{"compound": "Cr1 P1 Pd1", "system": "(10-10)-oriented film, ~11 Å thick, outermost Cr replaced by Mo", "method": "PBEsol", "work function φ [eV]": 4.5}